Simulation summary

[Co(C8H4O4)(H2O)5] (solvent: water), octahedral, quartet, ligand bound by 1 carboxyl O; ligand, in any protonation state: phthalate by ωB97M-V/SMD//B3LYP-D4 with no outer waters -> Co IAO atomic charge 1.42 e, intrinsic atomic orbital charge on the phthalate ligand -1.62 e, average net charge per water ligand from IAO population analysis 0.04 e, most positive IAO partial charge among the hydrogen atoms 0.434 e, Co spin population 2.79
[Co(C5H7NO4)(H2O)3] (solvent: water), octahedral, quartet, ligand bound by 1 amine N and 2 carboxyl O; ligand, in any protonation state: L-glutamate by ωB97M-V/SMD//B3LYP-D4 with no outer waters -> Co IAO atomic charge 1.39 e, intrinsic atomic orbital charge on the L-glutamate ligand -1.62 e, average net charge per water ligand from IAO population analysis 0.08 e, most positive IAO partial charge among the hydrogen atoms 0.431 e, Co spin population 2.77